Computed values

Calculations on strontium zinc vanadium oxide (SrZnVO4) (I4mm) with GGA-PBE yield a theoretical energy gap of 0.00 eV. Calculations on ordered Ta0.5Nb0.5P (P1) (Imm2-ordered) with GGA-PBE yield a theoretical energy gap of 0.00 eV.